First-principles data

| Crystal | System | Method | Remark | Initial-state Ga 1s binding-energy shift (relative to its element's mean in the defect-free film) [eV] | Initial-state Ga 1s binding-energy shift (relative to the same atom without the defect) [eV] |
|---|---|---|---|---|---|
| amorphous In-Ga-Zn oxide (In:Ga:Zn = 1:4:1) | Ga atom (bonded to 5 O; 3.58 Å from the defect) at an O vacancy with one H 2.6 Å away (charge -1; as H on metal; the missing O was bonded to 1 In and 2 Ga; the metals nearest to the vacant site are Ga at 1.4 Å, In at 1.9 Å, Ga at 2.1 Å, Zn at 3.1 Å and Ga at 3.4 Å) | r2SCAN | not checked against measurements; a learned potential made the glass; metals trap two of the electrons, and in HSE06 such forms are almost never as stable as charge +1; without the cell's charged background, about 0.2 eV higher per unit of positive charge; with the core hole its sign may differ | 0.00 | -0.06 |
| a-GaZnO (Ga:Zn = 5:1) | Ga atom (bonded to 4 O; 2.84 Å from the defect) at an O vacancy holding one H (charge +1; as H on metal; the missing O was bonded to 2 Ga and 1 Zn; nearest metals Ga at 1.7 Å, Zn at 2.0 Å, Ga at 2.5 Å, Ga at 2.8 Å and Ga at 3.2 Å) | r2SCAN | not checked against measurements; a learned potential made the glass; without the cell's charged background, about 0.2 eV higher per unit of positive charge; with the core hole its sign may differ | 0.01 | 0.14 |
| a-InGaO (In:Ga = 1:2) | Ga atom (with a share of the trapped electrons; neighbours O at 1.85, 1.92 and 2.00 Å; nearest metal Ga at 2.46 Å; 3.93 Å from the defect) at interstitial H (charge -1; as a hydroxyl; nearest metals In at 2.5 Å, In at 2.5 Å, Ga at 2.5 Å, Ga at 2.6 Å and In at 2.6 Å) | r2SCAN | not checked against measurements; a learned potential made the glass; metals trap two of the electrons, and in HSE06 such forms are almost never as stable as charge +1; without the cell's charged background, about 0.2 eV higher per unit of positive charge; with the core hole its sign may differ | -0.10 | -0.24 |
| glassy Ga₂O₃ | Ga atom (bonded to 4 O; 2.44 Å from the defect) at interstitial H (charge +1; as a hydroxyl; nearest metals Ga at 2.4 Å, Ga at 2.5 Å, Ga at 2.8 Å, Ga at 3.0 Å and Ga at 3.1 Å) | r2SCAN | not checked against measurements; a learned potential made the glass; includes a lasting rearrangement of the glass; without the cell's charged background, about 0.2 eV higher per unit of positive charge; with the core hole its sign may differ | 0.34 | -0.10 |